Calculated properties

compound & space group & system & theory & remark & result \\
\hline
gaseous GeH(NMe2)2 & - & name: bis(dimethylamido)hydridogermanium & binary-encounter-Bethe (BEB) theory on G0W0 levels//ωB97X-D3(BJ) & this method missed its lab check & peak total electron-impact ionization cross section 21.8 Å² \\
HI* + O* → OH* + I* on NiAl (100), Al-terminated surface & - & - & harmonic transition-state theory on r²SCAN+rVV10//rev-vdW-DF2 & the same calculation in rev-vdW-DF2 missed its lab check on barriers; probably too high; no saddle, as the path falls straight to the products & log10 of the backward rate constant in s⁻¹ (300 °C, per site at unit coverages) -4.8 \\
the aqueous conversion of [Fe(CN)2(H2O)4]⁺ (octahedral, doublet, ligand bound by 2 C) to [Fe(CN)2(H2O)4]⁺ (octahedral, sextet, ligand bound by 2 C) & - & ligand, in any protonation state: cyanide & r²SCAN-D4/SMD//B3LYP-D4 with no outer waters & not checked against measurements & standard Gibbs energy change at 25 °C 12.2 kJ/mol \\
4H-SiC & No. 186 & C_Si-C_i complex, 4H polytype, charge +1, spin 1/2, on the quasi-cubic site of Si, about Cs symmetry, nucleus: C with 1 C at 1.47 Å and 3 Si at 1.90 to 2.02 Å, 2.34 Å from the atom with the most spin & DD-PBE0 on HSE06 geometries & - & isotropic ¹³C hyperfine coupling a 51.1 MHz; axial ¹³C hyperfine coupling b (A∥ = a + 2b) 3.99 MHz; net spin on the atom (in its Voronoi cell) 0.042 electrons \\